LAK on r²SCAN geometries run on low-density a-InGaZnO4 (ρ = 4.75 g/cm³), O atom (bonded to 2 In and 2 Zn; 3.76 Å from the defect) at interstitial H (charge +1; as a hydroxyl; nearest metals In at 2.6 Å, In at 2.6 Å, Ga at 2.8 Å, Zn at 3.4 Å and In at 3.5 Å) (remark: such values missed their lab check; a learned potential made the glass) finished: C_Q(¹⁷O) = 2.46 MHz